Os-Al compound Os$_2$Al$_3$ in I4/mmm, unsupported (101) film with a thickness of 0.36 nm, made, atomic layers: 6, termination: Al on both faces, as-cut spacing to next Al layer: 0.59 Å; RPBE on rescaled r2SCAN geometries; density of states at the Fermi level 0.470 states/(eV atom)
a-InGaZnO$_4$ (cooling rate 270 K/ps), In atom (neighbours O at 2.11, 2.16, 2.21 and 2.23 Å; nearest metal Zn at 2.86 Å; 3.44 Å from the defect) with the most spin in its sphere at an O vacancy holding one H (charge 0; as H on metal; the missing O was bonded to 1 In and 2 Ga; nearest metals Ga at 1.7 Å, Ga at 1.7 Å, Zn at 2.9 Å, In at 3.4 Å and Zn at 3.5 Å); LAK on r2SCAN geometries (remark: not checked against measurements; a learned potential made the glass; the isotropic part lacks core polarization; this form is never the stable one in HSE06); isotropic ¹¹⁵In hyperfine coupling 3767 MHz; principal ¹¹⁵In hyperfine value (smallest in size) 3681 MHz; principal ¹¹⁵In hyperfine value (middle in size) 3683 MHz; principal ¹¹⁵In hyperfine value (largest in size) 3938 MHz
Aurivillius-phase SrBi2Ta2O9 in Cmc21, B on Sr's site, with the pure elements as reservoirs; DFT-HSE06 (remark: not checked against measurements); formation energy with Fermi level in mid gap 2.41 eV; most stable charge with Fermi level in mid gap 1 e; formation energy with Fermi level at valence band top (charge +1) 0.53 eV
Mo(C6H6)(CO)3 adsorbed on Mo(110) precovered with 9.1 O per nm², 1.75 nm² cell; rev-vdW-DF2 (remark: this method missed its lab check on clean surfaces; it may split as it lands); change in adsorption energy from the clean surface (positive if weaker) 0.85 eV
isolated Cu adatom at the A step of stepped Ti(0001) (square microfacet); transition-state theory on PBEsol (remark: the same calculation in r2SCAN+rVV10 missed its lab check on barriers); rate per path of descending the step by a hop (25 °C) 0.11 s⁻¹; rate per path of descending the step by a hop (100 °C) 50 s⁻¹; rate per path of descending the step by a hop (250 °C) 55000 s⁻¹; rate per path of descending the step by a hop (400 °C) 2.6e+06 s⁻¹
Nb in place of one Cu atom 3.7 Å below the Cu(110) surface; rev-vdW-DF2 (remark: this method missed its lab check on pure metals); substitution energy (Nb taken from solid Nb, Cu returned to solid Cu) 1.17 eV
InAl3As4 in P-43m, Au on In's site, an ordered alloy; DFT-HSE06; zero phonon line (hole capture at charge -2) 1.11 eV; relaxation energy (hole capture at charge -2) 0.19 eV; mean phonon energy (hole capture at charge -2) 29 meV; lower bound on the Huang Rhys factor (hole capture at charge -2) 6.4; classical barrier to nonradiative capture (hole capture at charge -2) 1.15 eV; emission peak if radiative (hole capture at charge -2) 0.92 eV
V_O with 2 added H near the a-SiO$_2$/a-InGaZnO$_4$ interface, 3.1 Å from interface 2 on the amorphous InGaZnO$_4$ side; HISS (remark: one site in one model; a lower structure may be missing; the passivant doesn't stay bonded at the defect; an unsure charge correction; not checked against measurements); passivation reaction energy (negative if exothermic) exchanging atoms with H2 molecules (Fermi level at mid-gap of amorphous InGaZnO4) -3.26 eV
a-In-Ga-O (cation ratio In:Ga = 1:2), O atom (bonded to 1 In and 2 Ga; 2.54 Å from the defect) at an O vacancy holding one H (charge +1; as H on metal; the missing O was bonded to 1 In and 2 Ga; nearest metals Ga at 1.8 Å, Ga at 1.9 Å, In at 2.1 Å, Ga at 3.0 Å and Ga at 3.3 Å); DFT-r2SCAN (remark: such values missed their lab check; a learned potential made the glass); quadrupole coupling C_Q of ¹⁷O 4.62 MHz; field-gradient asymmetry η 0.66
ditantalum nitride in P-3m1, unsupported (0001) film with a thickness of 1.47 nm, made, 9 atomic layers thick, terminated on each side by Ta 1.26 Å above the next N plane before relaxation, current in the [11-20] direction at 300 K; PBEsol + non-self-consistent spin-orbit coupling on rescaled r2SCAN geometries (remark: not checked against measurements); ballistic conductance per width 9.50 G₀/nm; ballistic conductance per cross-sectional area 0.503 ×10¹⁵ S/m²; ratio to the bulk's ballistic conductance per area 0.768; ratio to the bulk's conductivity (at the same constant relaxation time) 0.541
clean a-Al$_2$O$_3$ slab, surface O atom (bonded to 2 Al, and to Si of the adsorbate; 0.2 Å above the adsorbate-free surface's top heavy atom) beside reacted SiMe3(NMe2) (split into C4H12NSi (on Al and O) and CH3 (on Al)), surface concentration Γ = 0.90 nm⁻²; r2SCAN+rVV10 (remark: one small patch, and a learned potential made the glass; other products may be lower); shortest bond length O-Al 1.82 Å; longest bond length O-Al 2.05 Å; bond length O-Si (to the adsorbate) 1.65 Å
V/N co-substituted polar orthorhombic HfO$_2$, V at 12.5% of the cation sublattice and N at 6.25% of the anion sublattice, fully relaxed, one Hf$_{28}$V$_4$O$_{60}$N$_4$ special quasirandom structure (SQS), single-domain, x_1 along the long axis and x_3 along P, with P referenced to fluorite; r2SCAN+rVV10 (remark: not checked against measurements); piezoelectric constant d33 -3.4 pm/V; piezoelectric constant d31 -10.5 pm/V; piezoelectric constant d32 0.0 pm/V; piezoelectric constant d15 -10.8 pm/V; piezoelectric constant d24 5.8 pm/V; piezoelectric constant d33,f of a clamped film (along c) -5.38 pm/V
amorphous InGaZnO_x (In/Ga/Zn molar ratio 10/1/1), O atom (bonded to 3 In; 3.83 Å from the defect) at interstitial H (charge -1; as a hydroxyl; nearest metals Ga at 2.7 Å, Zn at 2.7 Å, In at 2.8 Å, In at 3.0 Å and In at 3.2 Å); DFT-r2SCAN (remark: not checked against measurements; a learned potential made the glass; it may ionize in a larger cell; metals trap two of the electrons, and in HSE06 such forms are almost never as stable as charge +1; includes a lasting rearrangement of the glass; without the cell's charged background, about 0.2 eV higher per unit of positive charge; with the core hole its sign may differ); initial-state O 1s binding-energy shift (relative to its element's mean in the defect-free film) -0.34 eV; initial-state O 1s binding-energy shift (relative to the same atom without the defect) 0.07 eV
Ge vacancy near the interface of HfO$_2$/SiO$_2$ on Si$_{0.5}$Ge$_{0.5}$(001) strained in-plane to Si, 1.7 Å into the Si0.5Ge0.5 from interface 1, the upper (001) face of Si0.5Ge0.5 against SiO2, at a site bonded to 4 Si, Fermi level at the VBM of Si0.5Ge0.5, against Ge; DFT-r2SCAN (remark: one site in one model; includes a wider rearrangement of the stack; not checked against measurements); formation energy (charge 0) 3.03 eV; formation energy (charge -1) 3.03 eV
Ge–O bond scission in Ge(OH)-OGeOH, a molecular model of GeO, via acidic hydrolysis with H$_3$O⁺ in water, associative attack at 1 molar etchant, with 3 more water molecules included explicitly; ωB97M-V/SMD//B3LYP-D4 (remark: this method missed its lab check; the change with temperature is unreliable); Gibbs energy barrier at 80 °C (largest rise from the reactants or any minimum reached first) 41.4 kJ/mol; log10 of the Eyring rate per bond in s⁻¹ (80 °C, 1 mol/L of etchant) 6.8; Gibbs energy barrier at 160 °C (largest rise from the reactants or any minimum reached first) 58.7 kJ/mol; log10 of the Eyring rate per bond in s⁻¹ (160 °C, 1 mol/L of etchant) 5.9
magnesium oxide, Sc replacing Mg paired with Ga replacing Mg, charge 0, atom: O with 4 Mg at 1.90 to 2.15 Å, 1 Sc at 2.11 Å and 1 Ga at 2.47 Å, 2.1 Å from the defect; HSE06 ΔSCF on r2SCAN geometries (remark: such values missed their lab check); core-level O 1s binding-energy shift (relative to the perfect crystal) -0.91 eV
interstitial H near the interface of SiO2 on GaN(1-100), 4.6 Å into the amorphous SiO2 from interface 1, bonded to 1 O at charge +1, bonded to 1 Si at charge -1; DFT-HSE06 (remark: one site in one model; one charge is only metastable; its depth differs with its charge; this method missed its lab check; includes rebonding); mass-weighted displacement ΔQ between the charge states (+1/0) 4.4 amu^½ Å
amorphous In-Ga oxide (In:Ga = 2:1), O atom (of a hydroxyl; neighbours In at 2.17 Å (which has 6 O), In at 2.19 Å (6 O), In at 2.24 Å (6 O); H at 1.013 Å; 1.01 Å from the defect) at interstitial H (charge +1; as a hydroxyl; nearest metals In at 2.4 Å, In at 2.6 Å, In at 2.7 Å, In at 2.7 Å and Ga at 2.9 Å), 1 eV broadening, energy scale calibrated to ZnO's measured peak; r2SCAN with a full core hole (remark: not checked against measurements; a learned potential made the glass); peak cross-section of the O K-edge absorption (1st of 4 peaks) 0.71 Mb; peak cross-section of the O K-edge absorption (2nd of 4 peaks) 1.17 Mb; peak cross-section of the O K-edge absorption (3rd of 4 peaks) 1.21 Mb; peak cross-section of the O K-edge absorption (4th of 4 peaks) 0.30 Mb
Ni(tmeda)Cl$_2$* + Zn* → Ni(tmeda)Cl* + ZnCl* over Ni(111), tmeda: tetramethylethylenediamine; optB88-vdW//rev-vdW-DF2 (remark: the same calculation in rev-vdW-DF2 missed its lab check; only an estimate, as no saddle converged); activation barrier from the separately adsorbed reactants 0.27 eV
In on Hf's site near the interface of amorphous HfO2 on amorphous In3GaZn2O8, 0.7 Å into the amorphous HfO2 from interface 2, at a site bonded to 8 O; DFT-HSE06 (remark: one site in one model; a metastable level; includes a wider rearrangement of the stack; involves a charge at which the stack's own anions bond to each other; this method missed its lab check; includes rebonding); mass-weighted displacement ΔQ between the charge states (+1/0) 17.4 amu^½ Å
short-circuited W(110)/Pca2_1-ZrO$_2$(001)/W(110) heterostructure, 8 cation planes thick, bcc W strained to fit the film, abrupt single-domain model, polarization counted from cubic fluorite, with 1/2 O added for each outermost cation at its top interface, at the top electrode; LDA on r2SCAN+rVV10 geometries (remark: the same calculation in r2SCAN+rVV10 missed its lab check; includes any change in the interface's bonding); change in the electron barrier on polarization switching (pointing away from the electrode minus toward it) 0.22 eV
gold in Fm-3m, Pd solute substituting for Au at the 60° dislocation with Burgers vector 1/2⟨110⟩, b = 1/2⟨110⟩, ξ ∥ ⟨110⟩, (111) glide plane, defect repeated periodically every 8.7 Å along the line; RPBE on PBEsol geometries (remark: the same calculation in r2SCAN missed its lab check in other metals; only the best place tried, as it's hardly bound or is repelled); binding energy to the dislocation (positive if they attract) 0.02 eV
wurtzite GaN in P63mc, interstitial Fe, net spin 4 μB at charge +2 and 3 μB at charge +1; DFT-HSE06 (remark: such energies were too low in their lab check); vertical emission energy if radiative (electron capture at charge +2) 0.72 eV; vertical photoionization energy (electron release from charge +1) 2.04 eV; vertical emission energy if radiative (hole capture at charge +1) 1.17 eV; vertical photoionization energy (hole release from charge +2) 2.49 eV
gaseous AlCl(NEt2), name: chloro(diethylamido)aluminium; G0W0@ωB97X-D3(BJ)//ωB97X-D3(BJ) (remark: not checked against measurements); binding energy of occupied level 19 (counted from the highest, with levels of like energy grouped) 24.5 eV; binding energy of occupied level 20 (counted from the highest, with levels of like energy grouped) 27.5 eV
amorphous indium tantalum oxide (In:Ta = 5:1 in atomic ratio) with interstitial hydrogen, charge state q = -1, hydroxyl with r(O–In) = 2.13, 2.21, 2.34 Å and r(H···O) = 2.11 Å to the next O; DFT-r2SCAN (remark: a learned potential made the glass; this method's wavenumbers just missed their lab check); harmonic O-H stretch wavenumber 3691 cm-1; O-H bond length 0.969 Å; Bader charge of H 0.61 e
Si$_2$Cl$_6$* → SiCl$_2$SiCl$_3$* + Cl* step on Si-terminated NiSi$_2$(111) at a CH$_2$CHCH$_2$ precoverage of 5.2 nm⁻², surface cell area 1.15 nm²; RPBE//rev-vdW-DF2 (remark: the surface itself rearranges; the layer has a lower arrangement that the search missed; the search may have missed a lower arrangement of the layer; the barrier may be too low, as DFT didn't follow the whole path; the reactant is unbound in this method, so this means little); activation barrier from the adsorbed reactant 3.25 eV
AlH2Br adsorbed on Al-terminated D023-ZrAl3(110); rev-vdW-DF2 (remark: this method missed its lab check on binding energies); harmonic free energy of adsorption at 10 Pa (200 °C) -0.89 eV; harmonic free energy of adsorption at 10 Pa (300 °C) -0.62 eV; harmonic free energy of adsorption at 10 Pa (400 °C) -0.36 eV
Hf(cyclo[CCHCHCHCH])Cp(NH) adsorbed on Hf/N-terminated HfN(100); rev-vdW-DF2; net Bader charge on the adsorbate -1.10 e; work function change on adsorption (one adsorbate per 1.54 nm²) 0.20 eV; highest harmonic wavenumber of the adsorbate 3431 cm-1
gaseous RuI(CO), name: carbonyliodoruthenium; G0W0@ωB97X-D3(BJ)//ωB97X-D3(BJ) (remark: not checked against measurements; a ground state's spin is unsure); binding energy of occupied level 7 (counted from the highest, with levels of like energy grouped) 11.7 eV; binding energy of occupied level 8 (counted from the highest, with levels of like energy grouped) 12.6 eV; binding energy of occupied level 9 (counted from the highest, with levels of like energy grouped) 16.4 eV; binding energy of occupied level 10 (counted from the highest, with levels of like energy grouped) 16.6 eV; binding energy of occupied level 11 (counted from the highest, with levels of like energy grouped) 19.6 eV; binding energy of occupied level 12 (counted from the highest, with levels of like energy grouped) 20.0 eV
amorphous In-Ga-Zn oxide (In:Ga:Zn = 1:3:6), O atom (bonded to 1 Ga and 3 Zn; 3.26 Å from the defect) at interstitial H (charge -1; as H on metal; nearest metals In at 1.8 Å, Zn at 1.9 Å, Zn at 2.5 Å, Zn at 3.0 Å and Zn at 3.0 Å); DFT-r2SCAN (remark: not checked against measurements; a learned potential made the glass; usually not the lowest form at this charge; without the cell's charged background, about 0.2 eV higher per unit of positive charge; with the core hole its sign may differ); initial-state O 1s binding-energy shift (relative to its element's mean in the defect-free film) 0.38 eV; initial-state O 1s binding-energy shift (relative to the same atom without the defect) 0.07 eV
the reaction MoOCl4* → MoOCl3* + Cl* on Si-terminated Mo3Si(110) precovered with 17.7 Mo per nm², 1.35 nm² cell; harmonic transition-state theory on rev-vdW-DF2 (remark: this method missed its lab check on clean surfaces' barriers; may be too fast, as any rise to the separated fragments isn't counted); log10 of the reaction probability per collision from the gas (300 °C) 0.0
niobium trialuminide in I4/mmm, Cl at a vacancy trap on the Al sublattice, most favorable of the nonequivalent Al sites, Cl surrounded by 4 Nb and 8 Al atoms; DFT-r2SCAN (remark: rough, from a coarse k-mesh); relaxation volume 3.7 Å³